First-principles data

chlorine-doped c-SrTiO₃ (Pm-3m) (Cl on 4.17% of O sites, 2.1×10²¹ Cl atoms per cm³), periodic dopants in charge state q = 0, undoped lattice parameters from r2SCAN, w/o SOC
functional: TASK on r2SCAN geometries
remark: the same calculation in HSE06 missed its lab check; forms that distort the whole host were lower
m*_opt (undoped host, rigid bands, same electron concentration): 0.803 m₀
ħω_p (unscreened, undoped host in the RBA, equal electron density): 1.90 eV

polar orthorhombic (Pca21) Hf0.5Zr0.5O2 with Se on 3.12% of the anion sites, stress-free, one quasi-random Hf16Zr16O62Se2 cell, uniform polarization reversal with oxygen crossing the cation planes, through Pbcm
functional: DFT (LDA)
remark: not checked against measurements
energy barrier to polarisation reversal, ΔE_b: 92.9 meV per formula unit
total energy change on polarization reversal with the dopant configuration frozen: -1.2 meV per formula unit
ferroelectric polarization P_s along c, half of the total reversal 2P_s: 56.2 μC cm⁻²

reaction Al(C2H5)2(acac)* → Al(C2H5)(acac)* + C2H5* on Al-terminated Ni2Al3(10-11), acac: acetylacetonate
functional: RPBE//rev-vdW-DF2
remark: this method puts whole depositions too far uphill
reaction energy relative to isolated adsorbed species, without coadsorbate interactions: -0.61 eV

Si(100)-(2×1), with one NH2 and one H on each dimer, and every NH2 on the same side of the row, I atom (in H2ISi; bonded to Si) of reacted SiH2I2 (split into H2ISi (on N) and I (with no bond to the surface)), coverage 0.85 per nm²
functional: PBEsol ΔSCF on r2SCAN+rVV10 geometries
remark: not checked against measurements; other products may be lower
I 3d5/2 XPS chemical shift referenced to the I atom bonded to Si in the free SiH₂I₂ molecule: -1.82 eV

a-Ga-Zn-O (cation ratio Ga:Zn = 2:1), O atom (neighbours Ga at 1.82 Å (which has 4 O), Ga at 1.89 Å (5 O), Ga at 2.00 Å (5 O)), sample 4, generated by quenching, no defect introduced, smeared by 1 eV, energy axis anchored to the peak position measured for ZnO
functional: LAK with a full core hole on r2SCAN geometries
remark: not checked against measurements; a learned potential made the glass
σ_peak (O K-edge absorption, 1st of 3 peaks): 1.20 Mb
O K-edge absorption cross section at the 2nd of 3 peaks: 0.68 Mb
O K-edge XAS peak height (absolute cross section, 3rd of 3 peaks): 0.40 Mb

Co substituting for Al at the Σ9 (221)[1-10] symmetric tilt grain boundary in CsCl-type NiAl, substituting on the most open Al site, one solute atom per 0.74 nm²
functional: DFT-r2SCAN
remark: not checked against measurements
segregation energy E_seg (zero: solute substituting in bulk NiAl, negative: bound): 0.11 eV

wet chemical oxidation of the Ge-Si bond in SiGe (cluster model GeH(SiH₃)(OH)-SiH₃) by aqueous H₂SO₅, extra explicit H2O: 3, etchant: 1 M and preassociated, oxidation: single-step
functional: LC-ωPBE-D3(BJ)/SMD//B3LYP-D4
remark: this method missed its lab check; the change with temperature is unreliable; ωB97M-V's barriers for Ge and SiGe are far above those from measured etch rates
log10 of the Eyring rate constant per bond (s⁻¹) at 80 °C and 1 M preassociated etchant: -2.8
log10 of the Eyring rate constant per bond (s⁻¹) at 130 °C and 1 M preassociated etchant: -2.1

a shorted capacitor of polar (Pca21) Hf0.5Zr0.5O2 (001) between N-ended TiN(111) electrodes, 8 cation planes thick, ordered alloy, rock-salt TiN strained to fit the film, abrupt single-domain model, polarization counted from cubic fluorite, with 1 O removed for each outermost cation at its top interface, polarized toward the top interface
functional: PBEsol with a finer k-mesh on r2SCAN+rVV10 geometries
remark: not checked against measurements; an electrode reconstructed; an electrode reconstructed in the reference capacitor; includes any change in the interface's reconstruction
energy relative to the stoichiometric interface (O₂ reference at 0 K, uncorrected): 2.43 eV per O removed

m-hafnium oxide, defect pair of niobium on the hafnium site and an oxygen vacancy, charge -1, spin 1, on the O site with 4 Hf at a mean 2.20 Å, about C1 symmetry, nucleus: Hf with 6 O at 2.07 to 2.20 Å, 3.27 Å from the atom with the most spin
functional: DFT-HSE06
remark: hardly checked against measurements for such a metal; the isotropic part lacks core polarization
A_iso(¹⁷⁷Hf): -10.3 MHz
dipolar ¹⁷⁷Hf hyperfine coupling constant T (A∥ = a_iso + 2T): 1.15 MHz

HCOOH(a) → HCOO(a) + H(a) on Ru(10-15) precovered with 0.6 p-cymene/nm², 1.69 nm² cell, cymene: p-cymene
functional: rev-vdW-DF2
remark: this method missed its lab check on clean surfaces' barriers; the search may have missed a lower arrangement of the layer; any barrier to entering the layer is left out
E_TS relative to the gas-phase reactant: -0.84 eV

reaction Rh(acac)(CO)2(g) + 2 O3(g) → Rh(s) + 3 CO2(g) + 4 CO(g) + 7/2 H2(g), acac: acetylacetonate
functional: ωB97M-V with measured sublimation enthalpies
remark: this method missed its lab check
heat of reaction at 298 K (ΔH): -13.84 eV

reaction Ru(EtCp)2* → Ru(cyclo[C(CHCH3)CHCHCHCH])(EtCp)* + H* on Al-terminated RuAl(100) precovered with 4.3 C2H5 per nm², 1.61 nm² of surface per periodic cell
functional: rev-vdW-DF2
TS C···H distance (bond cleavage): 1.56 Å
imaginary frequency of the transition state (magnitude, rigid slab): 1314 1/cm
net Bader charge of the adsorbate at the transition state: -0.61 e
ZPE(TS) − ZPE(reactant state): -0.17 eV

Cu(hfac)2 adsorbed on Al/Cu-terminated η2-CuAl(001) (axes b < c < a), hfac: hexafluoroacetylacetonate
functional: RPBE//rev-vdW-DF2
remark: the same calculation in rev-vdW-DF2 missed its lab check
E_ads (negative if bound): -2.63 eV
reaction energy of formation from solid copper and the gases H₂O, CH₄, HF and H₂: 21.02 eV

Zn in place of Ti at the (113) twin boundary in C54-phase TiSi₂, 1.4 solutes/nm², a < b < c setting
functional: RPBE
remark: not checked against measurements
segregation energy from the same sort of site in bulk TiSi₂ (negative if bound) at the most stable site: -1.53 eV

wurtzite Al₀.₆₇Sc₀.₃₃N(0001) capacitor with short-circuited Pt(111) electrodes, 8 cation planes thick, ordered alloy with zigzag chains of the rarer cation, fcc Pt strained to fit the film, abrupt single-domain model, with Ti in place of the metal of the electrode's first plane at its top interface, polarized toward the top interface, at the interface that the polarization points toward
functional: r2SCAN+rVV10
remark: not checked against measurements; an electrode reconstructed
areal density of contacts between scandium in the film and titanium in the electrode: 25.3 per nm²
closest Sc(film)···Ti(electrode) contact: 2.81 Å
mean interfacial bond length between film Sc and electrode Ti: 3.49 Å

the gas-phase dissociation SbH2(NEt2)⁻ → SbH2 + NEt2⁻
functional: ωB97M-V//ωB97X-D3(BJ)
remark: not checked against measurements; the ion is at best metastable
energy of dissociation at 0 K: 1.06 eV

Sb at the bcc Mo Σ5 (210)[001] symmetric tilt GB, A = 0.89 nm² per solute
functional: DFT-r2SCAN
remark: this method missed its lab check
impurity segregation energy from substitutional solution in bulk molybdenum, energetically most favourable site (negative if bound): -0.77 eV

amorphous 1:2:1 indium-gallium-zinc oxide, pristine structure
functional: HSE06 on r2SCAN geometries
remark: such values missed their lab check; a learned potential made the glass
highest average absolute ⁶⁷Zn quadrupole coupling constant C_Q of 8 quenched models: 27.0 MHz
1σ variation of the mean ⁶⁷Zn C_Q magnitude across 8 quenched samples: 2.7 MHz
gallium-71 mean absolute C_Q (average of 8 quenched samples): 16.9 MHz
mean size of the quadrupole coupling C_Q of ⁷¹Ga, lowest of 8 quenched samples: 14.9 MHz
gallium-71 mean absolute C_Q (max of 8 quenched samples): 18.3 MHz
1σ spread of the average magnitude of the ⁷¹Ga nuclear quadrupole coupling constant (C_Q) over 8 quenched structures: 1.2 MHz

HfSiO4 (I41/amd), vanadium (V, which isn't a vacancy) on Hf's site, net spin 2 μB at charge -1 and 3 μB at charge -2
functional: DFT-r2SCAN
remark: this method missed its lab check
(-/2-) thermodynamic transition level above the valence band edge: 4.45 eV
(-/2-) thermodynamic transition level below the conduction band edge: 1.55 eV

bilayer of ZrSSe (S-Zr-Se from the bottom) in AbC CbA stacking, stacking order: bottom → top, anions: uppercase
functional: optB86b-vdW
remark: not checked against measurements; sensitive to the choice of valence shells
stacking energy with respect to AbC AcB: 61.85 meV per unit cell
d_int (distance between the layers' facing atomic planes): 3.520 Å

aqueous [WCl₅(H₂O)]⁻ ion, octahedral, S = 1
functional: ωB97M-V/SMD//B3LYP-D4 with no outer waters
remark: a species may have a lower form
partial charge on W from IAO population analysis: 1.28 e
average intrinsic atomic orbital (IAO) charge per Cl ligand: -0.49 e
IAO charge on the water ligand: 0.19 e
net atomic charge of the most positive H from IAO population analysis: 0.442 e
N_α − N_β on W: 1.82

2H-MoS₂ (space group P63/mmc) with F replacing 1% of the S atoms (3.7×10²⁰ cm⁻³), bulk van der Waals crystal, ordered neutral dopants, lattice fixed at undoped-host r2SCAN+rVV10 values, m (Cs) site, without spin-orbit coupling
functional: LAK on r2SCAN+rVV10 geometries
remark: not checked against measurements; another form is close in energy, and other methods may prefer it
F character of the CBM: 1.2 %
difference in conduction band edge energy between spin channels (minority minus majority): 0.002 eV

gas-phase insertion reaction of SiHCl with SiHCl₃ giving SiH₂ClSiCl₃
functional: ωB97X-D3(BJ)
reaction entropy change ΔS at 298 K and a pressure of 1 bar: -160.0 J/(mol K)
change in zero-point energy on reaction: 8.6 kJ mol⁻¹

substitutional Mg at the Si site 1.6 Å below the Ni/Si-terminated NiSi(010) surface, unit cell with b < a < c
functional: r2SCAN+rVV10 on rescaled rev-vdW-DF2 geometries
remark: the same calculation in rev-vdW-DF2 missed its lab check on pure metals
formation energy of substitutional Mg on the Si site (referenced to the elemental solids): 0.90 eV
solute segregation energy (zero at the corresponding site 5.0 Å deep, negative where this site is more stable): 0.07 eV

the reaction Si2H6* → 2 SiH3* on Si-terminated tetragonal MoSi2(112) precovered with 16.9 F per nm², 1.24 nm² cell
functional: harmonic transition-state theory on optB88-vdW//rev-vdW-DF2
remark: the same calculation in rev-vdW-DF2 missed its lab check on clean surfaces' barriers; the surface itself rearranges; the layer has a lower arrangement that the search missed; the layer rearranges into a higher form than its reference, and a lower one may exist; may include a further rebuilding of the surface; only an estimate, as no saddle converged
log10(k_1/s⁻¹), forward step, T = 200 °C: -26.9
log10(k_1/s⁻¹), forward step, T = 300 °C: -20.0
log10(k_1/s⁻¹), forward step, T = 400 °C: -15.1

4H-silicon carbide, rhodium on the silicon site, 4H polytype, charge -2, spin 3/2, on the hexagonal site of Si, about C3v symmetry, nucleus: Si with 4 C at 1.82 to 1.91 Å, 3.09 Å from the atom with the most spin, mean of 3 alike
functional: DFT-HSE06
Voronoi spin population of the atom: 0.023 electrons
N_s↑ − N_s↓ in the atom's PAW sphere: 0.002 electrons
p contribution to the site's PAW-sphere spin magnetisation: 0.003 electrons
N_d↑ − N_d↓ in the atom's PAW sphere: 0.006 electrons

zinc blende cadmium telluride, silicon on the cadmium site
functional: r2SCAN+rVV10
Bader charge on Si for defect charge state q = +2: 0.81 e
Bader charge on Si for defect charge state q = +1: 0.60 e
Bader charge on Si for defect charge state q = 0: 0.50 e

TS for inward diffusion of C at Si-terminated ZrSi₂(021), axes c < a < b, 1.6 C atoms/nm², between its most stable site up to 2.58 Å deep and that 2.58 to 5.16 Å deep
functional: rev-vdW-DF2
signed vertical distance of C above the clean slab's top atoms: -3.78 Å
nearest C–Si separation: 1.82 Å
nearest C–Zr separation: 2.19 Å
partial charge on C from Bader analysis: -2.11 e

ferroelectric Pca2_1 Hf₀.₅Zr₀.₅O₂(111) film sandwiched between Ru(0001) electrodes under short-circuit conditions, 6 cation planes thick, ordered alloy, hcp Ru strained to fit the film, abrupt single-domain model, polarization counted from cubic fluorite, with Sn in place of all the outermost cations at its top interface, polarized away from the top interface
functional: r2SCAN+rVV10
remark: not checked against measurements; the film became distorted at an interface
out-of-plane internal field E_int in the film (positive if parallel to the polarization): -2.5 MV/cm

silicon on the gallium site near the interface of Si₃N₄ on polar-face Al₀.₂₅Ga₀.₇₅N, 1.5 Å into the Al₀.₂₅Ga₀.₇₅N from interface 2 (N-face (000-1) Al₀.₂₅Ga₀.₇₅N against Si₃N₄), site bonded to 4 N
functional: DFT-HSE06
remark: one site in one model; shallow levels aren't counted
charge state stable throughout the band gap of Al₀.₂₅Ga₀.₇₅N: 1 e

C on Si's site near the interface of SiO2 on 4H-SiC(11-20), 0.9 Å into the 4H-SiC from interface 1, at a site bonded to 3 C + 1 O
functional: HISS
remark: one site in one model; shallow levels aren't counted
stable charge state in the p-type limit (E_F at the top of the 4H-SiC valence band): 1 e
stable charge state for E_F at the 4H-SiC conduction band minimum: -1 e

clean, distorted cubic TaN(100) surface, C atom (bonded to H and 2 C, and to Ta of the surface; C-C 1.39 to 1.52 Å, C-surface Ta 2.47 Å) of intact adsorbed Ru(EtCp)2, adsorption density 0.65 nm⁻²
functional: RPBE ΔSCF on r2SCAN+rVV10 geometries
remark: not checked against measurements; the thin slab distorts; the surface is metastable, as it has a lower form; a lower magnetic state wasn't used; partly dissociated, with a bond stretched by over 18%; the slab is probably too thin, so it may be 0.4 eV off; a bond of the surface opens
C 1s core-level shift (CLS), vacuum-aligned by adding the adsorbate-free surface's work function, referenced to C bonded to H, 2 C and Ru in an isolated Ru(EtCp)2 molecule (heavy-neighbour distances 1.43, 1.43 and 2.18 Å): -2.54 eV